[WC] Al3CuNiIr [Cmcm, #63]: density of states within about 0.4 eV of the Fermi level = 0.408 states/eV per atom
[PBE] Al5Ir [R-3c, #167], (0001) in-plane biaxial strain of +1.6%: density of states within about 0.4 eV of the Fermi level = 0.443 states/eV per atom
[PBE] W2HfN3 [P2/m, #10], at 5 GPa: density of states within about 0.4 eV of the Fermi level = 0.525 states/eV per atom
[r2SCAN] PdRu3Li3O8 [R-3m, #166], at the lattice parameters of Li3Fe3PdO8 (remark: doubtful: two programs disagree under PBEsol): density of states within about 0.4 eV of the Fermi level = 0.282 states/eV per atom